Simulation summary

Task: estimate the rev-vdW-DF2 result for *MoOCl$_4$ → *MoOCl$_3$ + *Cl on Mo(110) predosed with oxygen to 6.2 atoms nm⁻² (A = 1.12 nm²) (remark: this method missed its lab check on clean surfaces' barriers; an adsorbed state may be short-lived; it may split as it lands; no saddle, as the path falls straight to the products).
Answer: E$_a$ along the proposed path (from the adsorbed reactant) 0.13 eV

Q: What does rev-vdW-DF2 give for the reaction W(C6H6)2* → W(cyclo[CCHCHCHCHCH])(C6H6)* + H* on Si-terminated tetragonal WSi2(112) (remark: this method missed its lab check; the barrier may be too low, as DFT didn't follow the whole path; the barrier may be far too high, as the path may not begin at the reactant's lowest pose; no saddle, as the path falls straight to the products)?
A: The E$_a$ along the proposed path (from the adsorbed reactant) is 0.44 eV and the E$_{max}$ of the proposed path vs. gas-phase reactant is -0.84 eV.